Compound, Symmetry, Case, Functional, Remark, Result
hydroxyl-covered monoclinic HfO2(-111) with OH densities of 2.3 nm⁻² (terminal) and 2.3 nm⁻² (bridging), -, "intact adsorbed H2O, θ = 0.76 nm⁻²", r2SCAN on r2SCAN+rVV10 geometries, -, adsorbate-induced vacuum level shift relative to the adsorbate-free surface -0.17 eV
Ru(0001)-(1×1)-H with H in all fcc hollows, -, "C atom (bonded to 3 H and C; one of 2 alike) of intact adsorbed 3-hexyne, θ = 0.99 nm⁻²", r2SCAN+rVV10, "at best metastable, as a reacted form is lower; a bond of the surface opens", d_C-H 1.09 Å; r(C-C) 1.53 Å; height above the topmost non-hydrogen atom of the adsorbate-free surface 3.6 Å
MeNH2 adsorbed on α-cristobalite SiO2(101) with 2.4 OSiMe3 and 2.4 OH per nm², -, molecularly adsorbed at 0.61 per nm², rev-vdW-DF2//r2SCAN+rVV10, "not checked against measurements; distant slab atoms move, so it may depend on the cell's size; one of several forms of this termination", binding energy to the surface (negative if bound) -0.80 eV
RhSi, Pnma, "freestanding 0.43-nm-diameter nanowire oriented along the [100] direction, wire stoichiometry Rh3Si3, 6 atoms in the 1D unit cell, temperature 300 K, axial current flow", r2SCAN meta-GGA, not checked against measurements; partly reconstructed from the ideal cut, ballistic conductance at -0.2 eV relative to the Fermi level 0.974 G₀; ballistic conductance at -0.1 eV relative to the Fermi level 0.996 G₀; ballistic conductance at +0.1 eV relative to the Fermi level 1.00 G₀; ballistic conductance at +0.2 eV relative to the Fermi level 0.986 G₀
subsurface N migration toward the (111) surface of Mo, -, "θ_N = 1.9 nm⁻², IS: lowest subsurface minimum at depth ≤ 2.15 Å, FS: lowest on-surface minimum", r2SCAN+rVV10 + harmonic transition-state theory on rescaled rev-vdW-DF2 geometries and vibrations, -, log₁₀[k(200 °C)/s⁻¹] -2.3; log₁₀[k(300 °C)/s⁻¹] 0.3; log₁₀[k(400 °C)/s⁻¹] 2.2
amorphous InGaZnO4 of low density (5.53 g/cm³), -, "In atom (with a share of the trapped electrons; neighbours O at 2.18, 2.19, 2.20 and 2.22 Å; nearest metal In at 2.85 Å; 2.13 Å from the defect) at an O vacancy holding one H (charge -1; as H on metal; the missing O was bonded to 2 In and 1 Ga; nearest metals In at 1.9 Å, Ga at 1.9 Å, In at 2.1 Å, Zn at 3.9 Å and Zn at 3.9 Å)", r2SCAN meta-GGA, "a learned potential made the glass; metals trap two of the electrons, and in HSE06 such forms are almost never as stable as charge +1", increase in s-electron count within the atomic sphere relative to the same atom without the defect 0.11
silicon (100)-(2×1) surface with one NH2 group and one hydrogen atom per dimer and the groups lined up on one side of the row, -, "band of the symmetric N-H stretch of NH2 bonded to Si (2 modes per cell) at the reacting site after the step N-H* + HfCl4 → N-HfCl3* + HCl, cell area 1.2 nm²", rev-vdW-DF2, not checked against measurements; the product may have lower forms, out-of-plane IR intensity per cell 4.9 km/mol
alpha-Si3N4, -, boron at an interstitial site (B_i), r2SCAN meta-GGA, the spin is unsure; a lower state may be missing, number of unpaired electrons per defect of charge +3 0.0; number of unpaired electrons per defect of charge +2 1; number of unpaired electrons per defect of charge -1 0.0; number of unpaired electrons per defect of charge -2 1; number of unpaired electrons per defect of charge -3 0.0; B local moment for q = +2 (PAW sphere) 0.42 Bohr magnetons